| compound | functional | remark | energy above the bulk monoclinic (P21/c) polymorph [meV per cation] |
|---|---|---|---|
| bulk polar orthorhombic (Pca21) HfO2 | one-shot HSE06 on r2SCAN+rVV10 orbitals and geometries | not checked against measurements | 71.9 |
| bulk antipolar orthorhombic (Pbca) Hf0.5Zr0.5O2 | PBEsol on r2SCAN+rVV10 geometries | not checked against measurements | 40.9 |